Calculated properties

Boltzmann transport with scattering in proportion to the density of states (r2SCAN's bands fitted to HSE06's, with spin-orbit coupling) predicts that HgCl2 in Cmce (temperature: 600, bands: hse06, doping: 21) has a p-type Seebeck coefficient S (p = 10²¹ cm⁻³, T = 600 K, τ⁻¹ ∝ DOS) of 162 μV K⁻¹.